Simulation summary

According to DFT (PBEsol), ScIn2GaO6 [R3] (+0.75% biaxial strain in the (0001) plane) has a me* of 0.27 mₑ.
At the DFT (PBE) level, Cu3In2AlO6 [C2/m] (+3% biaxial strain in the (001) plane, other dimensions held) (remark: doubtful: the gap is so narrow that the bands may be inverted) shows a me* of 0.48 mₑ.
At the DFT (PBEsol) level, monoclinic Ge2Sc2Se2Te3 [Cm] shows a me* of 0.61 mₑ.
According to DFT (PBE), MgCd2Zn3O6 [C222] has a me* of 0.12 mₑ.
According to PBEsol+D3(BJ), monoclinic Zn2InAl3O8 [Cm] (+2% [100] uniaxial strain, lateral dimensions fixed) has a me* of 0.28 mₑ.
According to DFT (PBE), tetragonal CdIn2Se4 [I-4] (lattice fixed to that of ZnIn2Se4) has a me* of 0.10 mₑ. Measurements on unstrained CdIn2Se4 (phase not stated) find an electron mass of 0.15 m_e (approximate, thermoelectric power).
According to DFT (PBEsol), rhombohedral In3GaO6 [R32] ((10-10) plane strained biaxially by +2.25%) has a me* of 0.15 mₑ.
At the DFT (PBEsol) level, monoclinic In2GeHfO7 [Cm] shows a me* of 0.36 mₑ.
At the revPBE+D3(BJ) level, GaAl3As4 [Cm] shows a me* of 0.14 mₑ.
At the DFT-LDA level, tetragonal Zn4SnSiO8 [I-4] (lattice fixed to that of Zn4GeSiO8) shows a me* of 0.27 mₑ.
According to DFT (PBEsol), orthorhombic NaLi3H4 [Pmmm] ((100) plane strained biaxially by -0.75%) has a me* of 0.35 mₑ.
At the DFT (PBE) level, cubic Hf3GeO8 [P-43m] ((111) plane strained biaxially by +1%) shows a me* of 1.47 mₑ.
At the LAK level, orthorhombic InGaN2 [Pmn21] shows a me* of 0.11 mₑ.
At the DFT (PBEsol) level, trigonal In3GaAl2N6 [P3m1] (+1.5% [1-100] uniaxial strain, lateral dimensions fixed) shows a me* of 0.10 mₑ.
According to DFT (PBE), Pb2BiTaO6 [Fm-3m] has a me* of 0.33 mₑ.
At the DFT (PBE) level, orthorhombic Cu3TaAs2I2 [Cmm2] ((010) plane strained biaxially by +0.75%) shows a me* of 1.29 mₑ.
At the WC level, Ba2OTe [P3m1] shows a me* of 0.34 mₑ.
At the DFT (r2SCAN) level, rhombohedral Li2NbBiO6 [R3] shows a me* of 0.67 mₑ.
According to BLYP+D3, CsCuCl3 [C2221] (+0.5% biaxial strain in the (001) plane) (remark: doubtful: the gap is so narrow that the bands may be inverted) has a me* of 3.46 mₑ.
According to DFT (PBE), orthorhombic CdCO3 [Pnma] has a me* of 0.57 mₑ.
At the DFT (PBE) level, rhombohedral Mg2Zn3S4Se [R3m] shows a me* of 0.18 mₑ.
At the DFT (PBE) level, tetragonal Pb5STe4 [I4/mmm] (external pressure of 0.5 GPa) shows a me* of 0.19 mₑ.
According to rVV10, hexagonal AlB5As6 [P-62m] has a me* of 0.33 mₑ.
According to DFT (PBEsol), ilmenite ZnSnO3 ((0001) plane strained biaxially by +3%, remaining dimensions unchanged) has a me* of 0.15 mₑ.
At the DFT-LDA level, 3R-WS2 [R3m] (-1% uniaxial strain along [0001]) shows a me* of 0.50 mₑ.
According to DFT (PBEsol), orthorhombic LaNbO4 [Cmmm] has a me* of 0.76 mₑ.
According to DFT (PBEsol), BaSrHf2O6 [P4/mmm] (+0.8% biaxial strain in the (110) plane) has a me* of 0.47 mₑ.
At the DFT (r2SCAN) level, monoclinic HfZr2O6 [C2] shows a me* of 0.62 mₑ.
At the DFT (PBEsol) level, orthorhombic YScInN3 [Cmcm] (remark: doubtful) shows a me* of 0.27 mₑ.
According to DFT (PBEsol), orthorhombic YScGaN3 [Imm2] ((001) plane strained biaxially by +3%) (remark: doubtful) has a me* of 0.40 mₑ.
According to GLLB-SC, trigonal Cd4BeZnSe2Te4 [P3m1] has a me* of 0.11 mₑ.
At the DFT (PBE) level, rhombohedral In2AlGaO6 [R3] shows a me* of 0.22 mₑ.